Zn<sub>2</sub>STe (P3m1); PBEsol; polycrystalline shear modulus in the Voigt-Reuss-Hill approximation: 26.88 GPa; E<sub>VRH</sub>: 70.18 GPa; elastic stiffness constant C<sub>11</sub>: 97.06 GPa; elastic stiffness constant C<sub>12</sub>: 42.97 GPa; elastic stiffness constant C<sub>13</sub>: 34.87 GPa
TiTaNbCo<sub>9</sub> (Amm2); PET-OMat-S (machine-learned potential); polycrystalline shear modulus in the Voigt-Reuss-Hill approximation: 109.3 GPa; E<sub>VRH</sub>: 279.8 GPa
In3PAs2 (P3m1); PBEsol (remark: doubtful: the k-mesh, or the interpolation on it, may be too coarse); polycrystalline shear modulus in the Voigt-Reuss-Hill approximation: 24.80 GPa; E<sub>VRH</sub>: 65.25 GPa; elastic stiffness constant C<sub>11</sub>: 96.30 GPa; elastic stiffness constant C<sub>12</sub>: 45.86 GPa; Hill-averaged Poisson ratio: 0.316; calculated Vickers hardness (empirical relation): 3.745 GPa
GeTaCSn (P3m1); PET-OMAD-S (machine-learned potential); polycrystalline shear modulus in the Voigt-Reuss-Hill approximation: 26.55 GPa; E<sub>VRH</sub>: 73.59 GPa; elastic stiffness constant C<sub>11</sub>: 125.7 GPa; elastic stiffness constant C<sub>12</sub>: 88.89 GPa; elastic stiffness constant C<sub>13</sub>: 80.15 GPa; elastic stiffness constant C<sub>33</sub>: 250.4 GPa